Calculated properties

formula & space group & method & result \\
\hline
triclinic La10MgGa9O30 & P-1 & r²SCAN & field gradient Vzz (Mg) 0.37 ×10²¹ V/m²; field gradient's asymmetry (Mg) 0.11; quadrupole coupling size (Mg) 1.76 MHz; highest NQR line (Mg) 0.526 MHz \\
Zr2VSi2 & P4/mbm & r²SCAN & resistivity times mean free path along worst axis 34.2 ×10⁻¹⁶ Ω m² \\
NiInSe2 & Cc & r²SCAN & volume 24 Å³/atom \\
cubic ScPdPtIn & F-43m & r²SCAN & interband ε2 (0.5 eV) 62; interband ε2 (0.75 eV) 45; interband ε2 (1 eV) 17; interband ε2 (1.25 eV) 22; interband ε2 (1.5 eV) 13; interband ε2 (2 eV) 6.5 \\
monoclinic TiMnPd4 & C2/m & r²SCAN & states at the Fermi level per eV per atom of its element (Ti 3d) 0.94; states at the Fermi level per eV per atom of its element (Mn 3d) 0.28; states at the Fermi level per eV per atom of its element (Pd 4d) 0.19 \\
orthorhombic Ag6SnSb & Pmm2 & r²SCAN & colour CIELAB (L*) 84; colour CIELAB (a*) 0.00; colour CIELAB (b*) 1; colour CIELAB (C*) 1 \\
monoclinic LiLa2NpS6 & P21/c & r²SCAN shifted to the HSE06 gap & refractive index at long wavelengths 2.60; electronic permittivity 6.79; refractive index at 589 nm 2.95; birefringence at long wavelengths 0.081; birefringence at 589 nm 0.242; onset of direct absorption at 1 per μm 1.86 eV \\
monoclinic Ca3Si2As4 & P21/c & r²SCAN & bulk modulus 54 GPa \\
orthorhombic CeThTiN4 & Cmcm & r²SCAN & distance to the next valence band 0.00 eV \\
orthorhombic AcP3O9 & C2221 & r²SCAN & nearest neighbours (P–O) 1.48 Å; nearest neighbours (Ac–O) 2.51 Å \\
orthorhombic NbCrCo & Amm2 & r²SCAN & calculated band gap 0.0 eV \\
tetragonal Fr2TlNbO4 & I-4 & r²SCAN & calculated band gap 2.9 eV \\
Rh3Pt2Cu & C2/m & r²SCAN & sizes of spin moments (with spin-orbit coupling, Pt) 0.16 μB; net spin moment (with spin-orbit coupling) 1.94 μB per formula unit \\
rhombohedral Sc2Zr2Rh3 & R-3m & r²SCAN & nearest neighbours (Zr–Rh) 2.73 Å; nearest neighbours (Sc–Rh) 2.82 Å \\
orthorhombic TaGa3 & Imm2 & r²SCAN & states at Fermi level with spin-orbit coupling 0.41 per eV per atom \\
Sr2Pd4Ga3 & Cmce & r²SCAN & unscreened plasma energy of free electrons 3.47 eV; least unscreened plasma energy over polarisations 2.98 eV; lowest plasmon 12.60 eV; plasmonic quality −ε1/ε2 at 633 nm 0.47; sunlight absorbed by an opaque piece 37 %; daylight through a 10 nm film 36 % \\